| formula | case | theory | remark | result |
|---|---|---|---|---|
| gaseous aluminium triiodide (AlI3) | Al atom (bonded to 3 I), isolated molecule | RPBE ΔSCF on r2SCAN+rVV10 geometries | its lab check passed, but lacked some of these elements; its calibration, in a metal, may not carry over | binding energy E<sub>b</sub> of the aluminum 2p3/2 level with respect to the vacuum level on a scale anchored to one measured peak 81.39 eV |
| bare α-Al2O3(0001) | surface Al atom (bonded to 3 O; level with the surface's top heavy atom; one of 7 alike) | r2SCAN ΔSCF on r2SCAN+rVV10 geometries | its calibration, in a metal, may not carry over | binding energy E<sub>b</sub> of the aluminum 2p3/2 level with respect to the vacuum level on a scale anchored to one measured peak 79.04 eV |
| AlN(0001) with 3/4 ML of F (1 ML = one per top-layer Al atom) | - | PBEsol ΔSCF on r2SCAN+rVV10 geometries | its lab check passed, but had no case like this; the slab has an unscreened polarization field; its calibration, in a metal, may not carry over | interior Al 2p3/2 BE (depth ≈ 5 Å, vs. E<sub>vac</sub>, one-point calibration to experiment) 79.88 eV |
| low-cristobalite SiO<sub>2</sub> (101) facet carrying trimethylsilyloxy groups at 2.4/nm² and OH at 2.4/nm² | Al atom (bonded to 3 C, and to O of the surface) of intact adsorbed AlMe3, coverage 0.61 per nm² | r2SCAN ΔSCF on r2SCAN+rVV10 geometries | its lab check passed, but had no case like this; one of several forms of this termination; its calibration, in a metal, may not carry over | Al 2p3/2 binding energy (referenced to the vacuum level of the adsorbate-free surface, calibrated to one measured line) 77.24 eV |
| bare, unpassivated (110) NiAl | surface Al atom (bonded to 6 Ni and 2 Al, and to N of the adsorbate; 0.2 Å above the adsorbate-free surface's top heavy atom) beside intact adsorbed HNEtMe, coverage 1.08 per nm² | PBEsol ΔSCF on r2SCAN+rVV10 geometries | its lab check passed, but had no case like this; its calibration, in a metal, may not carry over | Al 2p3/2 XPS peak position on a Fermi-referenced binding-energy scale calibrated with one measured line 72.75 eV |
| TiSi<sub>2</sub>(001) (Strukturbericht C54, clean surface) | Al atom (bonded to 2 C and Cl, and to Si and Ti of the surface) of intact adsorbed AlMe2Cl, coverage 0.64 per nm² | r2SCAN ΔSCF on r2SCAN+rVV10 geometries | its lab check passed, but had no case like this; the thin slab distorts; the surface is metastable, as it has a lower form; its calibration, in a metal, may not carry over; at best metastable, as a reacted form is lower | Al 2p3/2 XPS peak position on a Fermi-referenced binding-energy scale calibrated with one measured line 73.39 eV |
| Mo(110) slab with a p(2×1) array of O adatoms in threefold-coordinated hollows (½ monolayer) | Al atom (in C4H10AlO; bonded to O and C, and to 2 O of the surface) of reacted AlMe2(OiPr) (split into C4H10AlO (on Mo and O) and CH3 (on Mo)), coverage 0.89 per nm² | PBEsol ΔSCF on r2SCAN+rVV10 geometries | its lab check passed, but had no case like this; its calibration, in a metal, may not carry over; other products may be lower | Al 2p3/2 XPS peak position on a Fermi-referenced binding-energy scale calibrated with one measured line 73.97 eV |
| gaseous dichloro(methyl)aluminium (AlMeCl2) | Al atom (bonded to C and 2 Cl), isolated molecule | r2SCAN ΔSCF on r2SCAN+rVV10 geometries | its lab check passed, but lacked some of these elements; its calibration, in a metal, may not carry over | binding energy E<sub>b</sub> of the aluminum 2p3/2 level with respect to the vacuum level on a scale anchored to one measured peak 81.54 eV |
| gaseous triethylaluminium (AlEt3) | Al atom (bonded to 3 C), isolated molecule | r2SCAN ΔSCF on r2SCAN+rVV10 geometries | its lab check passed, but lacked some of these elements; its calibration, in a metal, may not carry over | binding energy E<sub>b</sub> of the aluminum 2p3/2 level with respect to the vacuum level on a scale anchored to one measured peak 78.90 eV |
| Ir(111), with a quarter layer of O in fcc hollows (2×2) | Al atom (in CH3Al; bonded to C, and to O and 2 Ir of the surface) of reacted AlHMe2 (split into CH3Al (on Ir and O), H (on Ir) and CH3 (on O)), coverage 0.98 per nm² | r2SCAN ΔSCF on r2SCAN+rVV10 geometries | its lab check passed, but had no case like this; its calibration, in a metal, may not carry over; other products may be lower | Al 2p3/2 XPS peak position on a Fermi-referenced binding-energy scale calibrated with one measured line 72.60 eV |
| gaseous methylaluminium (AlMe) | Al atom (bonded to C), isolated molecule | HSE06 ΔSCF on r2SCAN+rVV10 geometries | its lab check passed, but lacked some of these elements; its calibration, in a metal, may not carry over | binding energy E<sub>b</sub> of the aluminum 2p3/2 level with respect to the vacuum level on a scale anchored to one measured peak 80.81 eV |
| Al(111) (clean surface) | surface Al atom (bonded to 6 Al, and to F of the adsorbate; 0.3 Å above the adsorbate-free surface's top heavy atom; one of 2 alike) beside reacted WF6 (split into F5W (on Al) and F (on Al)), coverage 0.91 per nm² | r2SCAN ΔSCF on r2SCAN+rVV10 geometries | its lab check passed, but had no case like this; other products may be lower | Al 2p3/2 XPS peak position on a Fermi-referenced binding-energy scale calibrated with one measured line 73.18 eV; Al 2p3/2 binding energy shift relative to the substrate peak 0.53 eV; initial-state contribution to the substrate-referenced aluminum 2p3/2 binding-energy shift 0.35 eV; final-state relaxation term in BE(Al 2p3/2) − BE(substrate Al 2p3/2) 0.18 eV |